Calculated properties

| compound | space group | case | theory | remark | result |
|---|---|---|---|---|---|
| spinel CdIn2O4 | Fd-3m | neutral In-on-Cd antisite, 28-atom cell | GGA-PBE | - | mean outward shift of the defect site's first shell of neighbours -0.083 Å; largest shift of a host atom 0.085 Å |
| W₃MoTe₂Se₆ | #6 | - | MACE-MPA-0 (machine-learned potential) | doubtful: it includes the strain energy of another functional's geometry | energy of mixing from W3MoTe8 and W3MoSe8 in the Pm structure -14.84 meV/atom |
| BP | - | (110) film, about 10 Å thick, with As for the outermost P | HSE06@PBE | - | calculated smallest direct gap 2.497 eV |
| ScAlN₂ | #59 | - | HSEsol | - | calculated band gap 1.90 eV |
| Mo2WS3Se3 | - | sheet | r²SCAN | doubtful | electron affinity 4.35 eV |
| CsICl₂(112̄0) | #166 | 12.0 Å thin film | GGA-PBEsol | doubtful: it includes the strain energy of another functional's geometry | surface energy 0.06 J/m2 |
| HfZrCN | #160 | neutral vacancy on the Hf sublattice (VHf), pure-element reservoirs, 28-atom supercell | PET-OMat-S (machine-learned potential) | - | defect formation energy 5.26 eV |
| Ti2ZrCN2 | I4/mmm | (110) surface, 6.6 Å film | r²SCAN | - | work function 2.89 eV |